{"compound": "SiCl4 adsorbed on Si-terminated tetragonal MoSi2(112)", "method": "optB88-vdW//rev-vdW-DF2", "remark": "the same calculation in rev-vdW-DF2 missed its lab check on binding energies", "harmonic-oscillator adsorption free energy at 10 Pa, 200 °C [eV]": 0.66, "harmonic-oscillator adsorption free energy at 10 Pa, 300 °C [eV]": 0.89, "harmonic-oscillator adsorption free energy at 10 Pa, 400 °C [eV]": 1.12}